structurally distorted (100)-oriented cubic TaN with a bare surface, surface Ta atom (bonded to 5 N, and to F of the adsorbate; 0.7 Å below the adsorbate-free surface's top heavy atom; one of 3 alike) beside intact adsorbed SiF4, coverage 0.65 per nm² by r2SCAN on r2SCAN+rVV10 geometries (remark: the thin slab distorts; the surface is metastable, as it has a lower form; partly dissociated, with a bond stretched by over 18%) => Bader charge on Ta in the ground state 1.94 e, Ta Bader charge (core-hole state, incl. hole charge) 1.46 e, spread of the Ta 4f7/2 initial-state shifts across like atoms (highest minus lowest) 0.15 eV
uncovered (110) face of tantalum, surface Ta atom (bonded to H and 10 Ta; level with the adsorbate-free surface's top heavy atom) beside reacted SiMe2(NMe2)2 (split into C4H12NSi (on Ta), C2H5N (on Ta) and H (on Ta)), coverage 0.81 per nm² by r2SCAN on r2SCAN+rVV10 geometries (remark: other products may be lower) => Bader charge on Ta in the ground state 0.06 e, Ta Bader charge (core-hole state, incl. hole charge) -0.64 e
interstitial Ta in fluorinated silica glass (SiOF) containing 7% F, charge +2, mean over cells' lowest sites by r²SCAN (remark: the glass is a bond-switching model) => q_Bader(Ta) 2.25 e, total magnetization 1 Bohr magnetons
amorphous Al2O3 with 7.2 OH groups/nm², Ta atom (in C16H41N4Ta; bonded to 4 N, and to O of the surface) of reacted Ta(NtBu)(NEt2)3 (turned into C16H41N4Ta (with H2 from the slab, on O)), coverage 0.45 per nm² by r2SCAN on r2SCAN+rVV10 geometries (remark: one small patch, and a learned potential made the glass; the surface is metastable, as it has a lower form; other products may be lower) => Bader charge on Ta in the ground state 2.50 e, Ta Bader charge (core-hole state, incl. hole charge) 2.28 e, core-hole-induced increase in the adsorbate's Bader electron count (overestimates CT) 0.22
hexagonal VN [P-6m2, no. 187], added Ta atom, having taken the site of one V, which it pushed off by r²SCAN => Ta Bader charge 1.95 e, Ta magnetic moment 0 Bohr magnetons, trace of the relaxation volume tensor 24.5 Å3, shortest tantalum-nitrogen distance 2.08 Å, shortest tantalum-vanadium distance 2.68 Å
amorphous Ta2O5 with 4.7 OH groups/nm², surface Ta atom (bonded to 5 O, and to O of the adsorbate; 3.8 Å below the adsorbate-free surface's top heavy atom) beside intact adsorbed MeOH, coverage 0.79 per nm² by r2SCAN on r2SCAN+rVV10 geometries (remark: one small patch, and a learned potential made the glass; the surface is metastable, as it has a lower form) => Bader charge on Ta in the ground state 2.93 e, Ta Bader charge (core-hole state, incl. hole charge) 2.82 e
amorphous HfO2 between TaN(001) electrodes with 4.8 more O per nm², Ta atom (bonded to 2 O at 2.01 to 2.02 Å and 4 N at 2.11 to 2.38 Å; bonded to the added O; in the electrode's outer plane) at interstitial O (1.9 Å into the amorphous HfO2 from the electrode's outer plane) in a stack by r²SCAN (remark: one small model of the interface; the stack has a lower, rebuilt form; includes a wider rearrangement of the stack) => Bader charge on Ta in the ground state 2.26 e
hydroxylated hexagonal La2O3(0001), with 10.0 OH per nm², Ta atom (in C6H19N3OTa; bonded to 3 N and O, and to 2 O of the surface) of the adsorbed product of the step O-Ta(NMe2)4* + H2O → O-Ta(NMe2)3(OH)* + HNMe2 (earlier: Ta(NMe2)5 binds at O-H and loses NMe2 as HNMe2), coverage 0.83 per nm² by r2SCAN on r2SCAN+rVV10 geometries (remark: one of several forms of this termination; the surface is metastable, as it has a lower form; the product may have lower forms) => Bader charge on Ta in the ground state 2.77 e